{"formula": "(1 0 0)-oriented half-Heusler ThNiSn surface", "case": "treated as non-magnetic", "xc": "r2SCAN+rVV10", "surface energy [J/m2]": 1.50}
{"formula": "(1 0 1)-oriented tetragonal Cs₅Ca₂Sn₂Cl₁₃ surface", "sg": "I4mm", "xc": "r2SCAN+rVV10", "surface energy [J/m2]": 0.23}
{"formula": "(1 -1 0)-oriented triclinic Cs₂SnO₂ surface", "sg": "P-1", "xc": "r2SCAN+rVV10", "surface energy [J/m2]": 0.31}
{"formula": "AcIr3B2", "sg": "P6/mmm", "case": "(11-21) surface", "xc": "r²SCAN", "surface energy [J/m2]": 1.45}
{"formula": "PtBe2", "sg": "Fd-3m", "case": "(111) surface", "xc": "GGA-PBE", "surface energy [J/m2]": 1.68}
{"formula": "BaYGa4", "sg": "P6/mmm", "case": "(0001) surface", "xc": "GGA-PBE", "surface energy [J/m2]": 0.77}
{"formula": "(10-11)-oriented trigonal BaMg₂I₆ surface", "sg": "P-31m", "xc": "r2SCAN+rVV10", "surface energy [J/m2]": 0.13}
{"formula": "(10-11)-oriented hexagonal TiTc₄OsN₂ surface", "sg": "P-6m2", "xc": "r²SCAN", "surface energy [J/m2]": 2.98}
{"formula": "LaRu2Si2", "sg": "I4/mmm", "case": "(001) surface, another cut", "xc": "r²SCAN", "surface energy [J/m2]": 1.46}
{"formula": "(1 1 0)-oriented cubic Co₂TaIn surface", "sg": "Fm-3m", "xc": "r²SCAN", "surface energy [J/m2]": 2.26}
{"formula": "Yb3GeO", "sg": "Pnma", "case": "(100) surface", "xc": "r2SCAN+rVV10", "surface energy [J/m2]": 1.39}
{"formula": "(2 1 0)-oriented cubic PtBe surface", "sg": "Pm-3m", "xc": "r²SCAN", "surface energy [J/m2]": 1.83}
{"formula": "(0 0 1)-oriented tetragonal WOSe₂ surface", "sg": "P4/nbm", "xc": "r2SCAN+rVV10", "surface energy [J/m2]": 0.03}
{"formula": "(0 0 1)-oriented orthorhombic ThPBr surface", "sg": "Pmmn", "xc": "r2SCAN+D4", "surface energy [J/m2]": 0.10}
{"formula": "(10-11)-oriented rhombohedral Pt₃B₁₂S₈ surface", "sg": "R-3m", "xc": "r²SCAN", "surface energy [J/m2]": 0.78}
{"formula": "(1 0 0)-oriented monoclinic Pb₅Mg₂O₁₂ surface", "sg": "C2/m", "xc": "r2SCAN+rVV10", "surface energy [J/m2]": 0.49}
{"formula": "(11-21)-oriented AlB2-type CaB₂ surface", "xc": "GGA-PBE", "surface energy [J/m2]": 0.84}
{"formula": "(0 0 1)-oriented tetragonal Pt₆P surface", "sg": "P4/mmm", "case": "alt. termination", "xc": "r²SCAN", "surface energy [J/m2]": 1.48}
{"formula": "(2 2 -1)-oriented monoclinic RaBeSe₂ surface", "sg": "C2/c", "xc": "r2SCAN+rVV10", "surface energy [J/m2]": 0.45}
{"formula": "(1 1 0)-oriented cubic La₂NiRu surface", "sg": "Pm-3m", "case": "treated as non-magnetic", "xc": "r²SCAN", "surface energy [J/m2]": 0.85}
{"formula": "MgPtSi", "sg": "Pnma", "case": "(100) surface", "xc": "r²SCAN", "surface energy [J/m2]": 1.12}
{"formula": "CaY2Cu3Si3", "sg": "Amm2", "case": "(001) surface", "xc": "r²SCAN", "surface energy [J/m2]": 1.25}
{"formula": "(1 0 0)-oriented cubic Ca₃PtN surface", "sg": "Pm-3m", "xc": "r2SCAN+rVV10", "surface energy [J/m2]": 0.87}
{"formula": "La4Cu2S3", "sg": "P-3m1", "case": "(10-13) surface", "xc": "GGA-PBE", "surface energy [J/m2]": 1.01}
{"formula": "Ba2Rh5B4", "sg": "Fddd", "case": "(113) surface", "xc": "r²SCAN", "surface energy [J/m2]": 1.23}
{"formula": "(0 0 1)-oriented tetragonal BaSc₄Au₃Ge surface", "sg": "P4/nmm", "xc": "r²SCAN", "surface energy [J/m2]": 0.26}
{"formula": "BaAgBi", "sg": "P4/nmm", "case": "(001) surface", "xc": "r2SCAN+rVV10", "surface energy [J/m2]": 0.38}
{"formula": "(0 0 1)-oriented tetragonal Th₃GeS₂ surface", "sg": "I4/mmm", "xc": "GGA-PBE", "surface energy [J/m2]": 0.77}
{"formula": "CaThCu2Si2", "sg": "P-3m1", "case": "(0001) surface", "xc": "r²SCAN", "surface energy [J/m2]": 1.19}
{"formula": "(1 1 0)-oriented B2 TiOs surface", "sg": "Pm-3m", "xc": "GGA-PBE", "surface energy [J/m2]": 2.89}
{"formula": "(0 1 0)-oriented monoclinic PtRhO₂N surface", "sg": "P2₁/c", "xc": "r²SCAN", "surface energy [J/m2]": 1.65}
{"formula": "(1 1 2)-oriented tetragonal CaGaSi surface", "sg": "I4₁md", "xc": "r²SCAN", "surface energy [J/m2]": 0.77}